Calculated properties

formula; symmetry; system; functional; result
pyrite-type PtP2; Pa-3, #205; (001)-oriented surface, 5.7 Å film; DFT-PBEsol; "mean nearest-neighbor separation 2.210 angstrom; film thickness (nucleus to nucleus) 3.926 angstrom; closest atom–atom distance 2.153 angstrom"
SnSSe; P3m1, #156; atomically thin sheet, 5 layers; PBE+D3(BJ); "mean nearest-neighbor separation 2.644 angstrom; geometric thickness (center to center of the outermost atoms) 26.77 angstrom; mean interlayer d-spacing 5.921 angstrom"
BAs; P63/mmc, #194; atomically thin sheet, 3 layers; rev-vdW-DF2; "mean nearest-neighbor separation 1.956 angstrom; geometric thickness (center to center of the outermost atoms) 7.399 angstrom; mean interlayer d-spacing 3.697 angstrom"
Nb3CN2; Immm; (001) surface, 9.4 Å film; DFT-PBEsol; "mean nearest-neighbor separation 2.123 angstrom; film thickness (nucleus to nucleus) 7.732 angstrom; closest atom–atom distance 2.044 angstrom"
TiWNi2; P4/mmm, #123; (110)-oriented surface, 5.6 Å film; DFT-PBEsol; "mean nearest-neighbor separation 2.546 angstrom; film thickness (nucleus to nucleus) 4.090 angstrom; closest atom–atom distance 2.503 angstrom"
Ti2WGe6; C222, #21; (001)-oriented surface, 13.4 Å film; DFT-PBEsol; "mean nearest-neighbor separation 2.602 angstrom; film thickness (nucleus to nucleus) 11.35 angstrom; closest atom–atom distance 2.563 angstrom"
GeSc2SeTe3; Imm2; (100) surface, 14.5 Å film; DFT-PBE; "mean nearest-neighbor separation 2.730 angstrom; film thickness (nucleus to nucleus) 12.36 angstrom; closest atom–atom distance 2.563 angstrom"
C54-TiSi2; -; (001)-oriented surface, 6.4 Å film; DFT-PBEsol; "mean nearest-neighbor separation 2.530 angstrom; film thickness (nucleus to nucleus) 4.303 angstrom; closest atom–atom distance 2.513 angstrom"